Simulation summary

compound  symmetry  system  functional  remark  result
Si4C4O(01-11) surface  P-3m1  -  DFT (r2SCAN)  -  surface energy 2.75 J/m2
SiBCP  R3m  -  r²SCAN+rVV10  -  density 3.03 g/cm³; energy above competing phases 118 meV/atom; cohesive energy 5.89 eV/atom
OsSiS  Pmn21  -  r²SCAN+rVV10  -  density 9.12 g/cm³; energy above competing phases 82 meV/atom; cohesive energy 5.92 eV/atom
ZrBr2  P63/mmc  temperature: 900, bands: hse06, carriers: holes, doping: 19  phonons at Γ and the response to a field (r²SCAN)  -  static permittivity, as AMSET was given it 9.4; polar phonon's effective energy 30 meV
ordered CaYTe0.5Se1.5  R-3m  -  DFT (r2SCAN)  -  least plasma energy over polarisations 0.50 eV; ratio of the second-greatest to the greatest of the three principal plasma energies 1; share of sunlight that a flat surface absorbs 58 %; transmittance of daylight through a film 10 nm thick 88 %; plasmonic quality −ε1/ε2 at 633 nm 1.12; reflectance at 633 nm 40 %
NaSc2O3  P-3m1  -  DFT (r2SCAN)  -  formation energy -3.09 eV/atom
MgSc2Zr2N5  Immm  -  DFT (r2SCAN)  -  volume 11.5 Å³/atom
Si2Te3  P63/mmc  -  r²SCAN, for the best-conducting or the mean polarisation  above a zero of ε1 at 0.98 eV that is too damped to count  energy of the lowest plasmon for the best-conducting or the mean polarisation 17.67 eV
ordered Ge0.5Si0.5O2  I-4  -  hybrid DFT (HSE06)  -  volume 15.8 Å³/atom
TiO2  Pmmn  carriers: both  a thermal average over PBEsol's bands (fitted to HSE06's)  -  holes' conductivity mass on HSE06's bands 1.138 mₑ
BaPt  P63/mmc  -  r²SCAN+rVV10  -  net magnetic moment 0.00 μB/atom
Sc3Zr3FeInBi  P-6  -  DFT-PBEsol  -  shear modulus 40 GPa; Young's modulus 104 GPa
ordered TiSe0.5S0.5  P-6m2  -  DFT (r2SCAN)  -  density 5.39 g/cm³; energy above competing phases 11 meV/atom; cohesive energy 5.17 eV/atom; states at Fermi level 0.17 per eV per atom
Be13SnTe14  P3m1  -  r²SCAN+rVV10  -  volume 23.2 Å³/atom
Ba4SrFeSb2O12  R-3m  -  r²SCAN+U  -  largest atomic moment 4.04 μB; magnetisation 0.24 T; size of the spin polarisation at Fermi level 98 %; lead of parallel spins over the best other order 4.9 meV per magnetic atom
Tl2Sb2O(AsO4)2(0 1 1) surface  P21/c  -  DFT (r2SCAN)  perhaps lowered by a distortion  surface energy 0.18 J/m2